{"formula": "Cu3La2O6Y", "sg": "C2/m, No. 12", "xc": "GGA-PBEsol", "enthalpy of formation [eV/atom]": -2.4}
{"formula": "AuCuPtSc", "sg": "Pmmm, No. 47", "xc": "HSE", "remark": "doubtful: it includes the strain energy of another functional's geometry", "enthalpy of formation [eV/atom]": -0.7}
{"formula": "Mn2Se3", "sg": "P21/m, No. 11", "xc": "MACE-MPA-0 (machine-learned potential)", "enthalpy of formation [eV/atom]": -0.5}
{"formula": "Se6Ti2Zr", "sg": "C2/m, No. 12", "xc": "r2SCAN+D3(BJ)", "enthalpy of formation [eV/atom]": -1.4}
{"formula": "Cu2MnS4Sn", "sg": "Fmm2, No. 42", "xc": "r²SCAN", "enthalpy of formation [eV/atom]": -0.6}
{"formula": "InYZn", "sg": "P-6m2, No. 187", "xc": "PET-MAD-S 1.6 (machine-learned potential)", "enthalpy of formation [eV/atom]": -0.6}
{"formula": "Ir6PdSn4", "sg": "P3m1, No. 156", "xc": "GAM", "remark": "doubtful: it includes the strain energy of another functional's geometry", "enthalpy of formation [eV/atom]": -0.1}
{"formula": "Ba2P2Tl", "sg": "Cmc21, No. 36", "xc": "HSE", "remark": "doubtful: it includes the strain energy of another functional's geometry", "enthalpy of formation [eV/atom]": -0.8}
{"formula": "InMgNiRh", "sg": "F-43m, No. 216", "xc": "rSCAN", "enthalpy of formation [eV/atom]": -0.4}
{"formula": "C3HfTa2W", "sg": "R3m, No. 160", "xc": "vdW-DF-C09", "remark": "doubtful: it includes the strain energy of another functional's geometry", "enthalpy of formation [eV/atom]": -0.6}
{"formula": "Se8Te3W", "sg": "R-3m, No. 166", "xc": "DFT-LDA", "remark": "doubtful: it includes the strain energy of another functional's geometry", "enthalpy of formation [eV/atom]": 0.0}
{"formula": "OSe3Sr4", "sg": "P4/mmm, No. 123", "xc": "r²SCAN", "enthalpy of formation [eV/atom]": -2.4}